Q: What does DFT-HSE06 give for arsenic incorporated on the oxygen sublattice in alpha-quartz SiO2 (space group #154) (remark: not checked against measurements)?
A: The emission bandwidth at 300 K for hole capture by a center of charge -1 is 0.72 eV.

Task: estimate the DFT-HSE06 result for interstitial oxygen in fluorite CaF2 (remark: a lower state may be missing; the guest may have taken a host atom's site; this method missed its lab check on levels).
Answer: emission bandwidth at 300 K for hole capture by a center of charge -2 0.81 eV

Task: estimate the DD-RSH-CAM result for germanium incorporated on the sulfur sublattice in tungstenite (WS2) (space group #194).
Answer: emission bandwidth at 300 K for hole capture by a center of charge -2 0.16 eV

Task: estimate the DD-RSH-CAM result for interstitial titanium in sinoite (Si2ON2) (remark: a lower state may be missing; this method missed its lab check on levels).
Answer: emission bandwidth at 300 K for hole capture by a center of charge +1 0.64 eV

Q: What does DD-RSH-CAM give for aluminum incorporated on the silicon sublattice in zircon-type ZrSiO4 (remark: a lower state may be missing; this method missed its lab check on levels)?
A: The FWHM at 300 K of the luminescence from electron capture by a centre of charge 0 is 0.80 eV.

Task: estimate the DD-RSH-CAM result for cerium incorporated on the gallium sublattice in rhombohedral ZnInGaO4 (space group #160) (remark: not checked against measurements).
Answer: emission bandwidth at 300 K for hole capture by a center of charge 0 0.75 eV

Q: What does DD-RSH-CAM give for beryllium incorporated on the gallium sublattice in monoclinic ordered Ga0.125Al0.875N (space group #8) (alloy with an ordered atomic arrangement) (remark: this method missed its lab check on levels)?
A: The FWHM at 300 K of the luminescence from electron capture by a centre of charge 0 is 0.73 eV.

Q: What does DD-RSH-CAM give for W on Ti's site in cubic SrTiO3 (space group Pm-3m) (remark: a charge may not be stable)?
A: The emission bandwidth at 300 K for hole capture by a center of charge +1 is 0.78 eV.

Q: What does DD-RSH-CAM give for rhenium incorporated on the zirconium sublattice in monoclinic ZrO2 (space group #14)?
A: The emission bandwidth at 300 K for hole capture by a center of charge 0 is 0.77 eV.

Task: estimate the DD-RSH-CAM result for aluminum incorporated on the lithium sublattice in ferroelectric LiNbO3 (space group #161).
Answer: emission bandwidth at 300 K for hole capture by a center of charge +1 0.69 eV

Task: estimate the DFT-HSE06 result for phosphorus incorporated on the indium sublattice in cubic ordered In0.75Al0.25As (space group #215) (alloy with an ordered atomic arrangement).
Answer: emission bandwidth at 300 K for hole capture by a center of charge +1 0.27 eV

Task: estimate the DFT-HSE06 result for lanthanum incorporated on the silicon sublattice in β-Si3N4 (space group #176) (remark: not checked against measurements).
Answer: FWHM at 300 K of the luminescence from electron capture by a centre of charge 0 0.73 eV

Task: estimate the DD-RSH-CAM result for interstitial chromium in alpha-GaN (remark: a lower state may be missing; this method missed its lab check on levels).
Answer: FWHM at 300 K of the luminescence from electron capture by a centre of charge +3 0.62 eV

Task: estimate the DFT-HSE06 result for tin incorporated on the cadmium sublattice in zinc-blende CdS (space group #216) (remark: a charge may not be stable).
Answer: emission bandwidth at 300 K for hole capture by a center of charge +1 0.49 eV

Task: estimate the DFT-HSE06 result for Mn on Ge's site in GeSi3 (space group P-4m2) (an ordered alloy) (remark: this method missed its lab check on levels).
Answer: emission bandwidth at 300 K for hole capture by a center of charge -1 0.20 eV

Q: What does DFT-HSE06 give for interstitial Ni in ferroelectric LiTaO3 (space group R3c) (remark: a lower state may be missing; a charge may not be stable; this method missed its lab check on levels)?
A: The FWHM at 300 K of the luminescence from electron capture by a centre of charge +3 is 0.79 eV.

Task: estimate the DD-RSH-CAM result for tungsten incorporated on the carbon sublattice in beta-SiC.
Answer: emission bandwidth at 300 K for hole capture by a center of charge +1 0.39 eV

Task: estimate the DD-RSH-CAM result for carbon incorporated on the aluminum sublattice in B3 AlP (remark: a lower state may be missing; this method missed its lab check on levels).
Answer: emission bandwidth at 300 K for hole capture by a center of charge 0 0.29 eV

Task: estimate the DFT-HSE06 result for interstitial silicon in cubic AlSb (space group #216) (remark: a lower state may be missing; a charge may not be stable; this method missed its lab check on levels).
Answer: emission bandwidth at 300 K for hole capture by a center of charge 0 0.30 eV

Task: estimate the DFT-HSE06 result for Ta on Hf's site in HfSiO4 (space group I41/amd) (remark: this method missed its lab check on levels).
Answer: emission bandwidth at 300 K for hole capture by a center of charge 0 0.71 eV

Q: What does DD-RSH-CAM give for Ge on Al's site in CuAu-ordered GaAlAs2 (space group P-4m2) (an ordered alloy) (remark: a lower state may be missing; a charge may not be stable; this method missed its lab check on levels)?
A: The emission bandwidth at 300 K for hole capture by a center of charge 0 is 0.25 eV.

Q: What does DD-RSH-CAM give for lithium incorporated on the zinc sublattice in B4 ZnO (remark: a lower state may be missing; this method missed its lab check on levels)?
A: The FWHM at 300 K of the luminescence from electron capture by a centre of charge 0 is 0.69 eV.

Q: What does DD-RSH-CAM give for tungsten incorporated on the titanium sublattice in macedonite (PbTiO3)?
A: The emission bandwidth at 300 K for hole capture by a center of charge +1 is 0.71 eV.

Task: estimate the DD-RSH-CAM result for arsenic incorporated on the selenium sublattice in cubic ordered ZnSe0.25S0.75 (space group #215) (alloy with an ordered atomic arrangement) (remark: this method missed its lab check on levels).
Answer: FWHM at 300 K of the luminescence from electron capture by a centre of charge 0 0.41 eV

Q: What does DD-RSH-CAM give for cobalt incorporated on the scandium sublattice in monoclinic ordered Sc0.125Al0.875N (space group #8) (alloy with an ordered atomic arrangement) (remark: this method missed its lab check on levels)?
A: The FWHM at 300 K of the luminescence from electron capture by a centre of charge 0 is 0.63 eV.

Q: What does DD-RSH-CAM give for interstitial Ru in γ-InSe (space group R3m) (remark: a lower state may be missing; this method missed its lab check on levels)?
A: The FWHM at 300 K of the luminescence from electron capture by a centre of charge +1 is 0.28 eV.

Task: estimate the DFT-HSE06 result for boron incorporated on the tellurium sublattice in zinc-blende ZnTe.
Answer: FWHM at 300 K of the luminescence from electron capture by a centre of charge -1 0.32 eV

Task: estimate the DD-RSH-CAM result for zirconium incorporated on the boron sublattice in cubic BN (space group #216) (remark: not converged with the cell's size; this method missed its lab check on levels).
Answer: emission bandwidth at 300 K for hole capture by a center of charge 0 0.60 eV

Q: What does DFT-HSE06 give for W on Mg's site in rutile MgF2 (space group P42/mnm)?
A: The FWHM at 300 K of the luminescence from electron capture by a centre of charge +2 is 0.87 eV.

Q: What does DD-RSH-CAM give for interstitial ruthenium in orthorhombic GeSe (remark: a lower state may be missing; a charge may not be stable; this method missed its lab check on levels)?
A: The FWHM at 300 K of the luminescence from electron capture by a centre of charge +1 is 0.27 eV.

Q: What does DFT-HSE06 give for arsenic incorporated on the nitrogen sublattice in wurtzite AlN (space group #186)?
A: The FWHM at 300 K of the luminescence from electron capture by a centre of charge +1 is 0.60 eV.

Q: What does DD-RSH-CAM give for interstitial tantalum in orthorhombic ordered Hf0.5Zr0.5O2 (space group #65) (remark: a lower state may be missing; an unsure finite-size correction; a charge may not be stable; this method missed its lab check on levels)?
A: The emission bandwidth at 300 K for hole capture by a center of charge +4 is 0.78 eV.